crystal  symmetry  system  theory  length of lattice vector a [Å]  c-axis lattice parameter [Å]  doped-site bond distance d_avg, averaged over the 10 nearest neighbours [Å]  per-atom volume change ΔV/V0 [%]
Pt2Sn3  P63/mmc  Ga substituting for Sn (10-fold site), 4.17% Ga  DFT-r2SCAN  4.348  13.06  2.990  -0.941